Computed values

Formula; System; Method; Remark; Result
amorphous oxide with a metal composition of In:Ga:Zn = 2:3:1; "metal with the most spin at an O vacancy holding one H (charge 0; with one electron trapped on metals)"; HSE06 on r2SCAN geometries; "not checked against measurements; a learned potential made the glass; this method's Ga and In couplings were 30 to 70% too small in two measured radicals; the isotropic part lacks core polarization; such forms are almost never the stable ones; some sites may ionize in a larger cell; some sites aren't minima in HSE06"; "isotropic ¹¹⁵In hyperfine coupling (mean over 9 sites where that is In) 4165 MHz; isotropic ¹¹⁵In hyperfine coupling (lowest of 9 sites where that is In) 1828 MHz; isotropic ¹¹⁵In hyperfine coupling (highest of 9 sites where that is In) 8234 MHz; scatter (1σ) of the isotropic ¹¹⁵In hyperfine coupling (over 9 sites where that is In) 2235 MHz"
non-crystalline InGaZnO4; "In atom (neighbours O at 2.05, 2.12, 2.14, 2.28 and 2.36 Å; H at 1.99 Å; nearest metal Zn at 2.94 Å; 1.99 Å from the defect) at an O vacancy holding one H (charge 0; as H on metal; the missing O was bonded to 3 In and 1 Zn; nearest metals Zn at 1.8 Å, In at 2.2 Å, In at 2.4 Å, In at 2.4 Å and Ga at 3.7 Å)"; HSE06 on r2SCAN geometries; "not checked against measurements; a learned potential made the glass; it may ionize in a larger cell; this method's Ga and In couplings were 30 to 70% too small in two measured radicals; the isotropic part lacks core polarization; this form is never the stable one in HSE06"; "isotropic ¹¹⁵In hyperfine coupling 564 MHz; principal ¹¹⁵In hyperfine value (smallest in size) 542 MHz; principal ¹¹⁵In hyperfine value (middle in size) 543 MHz; principal ¹¹⁵In hyperfine value (largest in size) 608 MHz"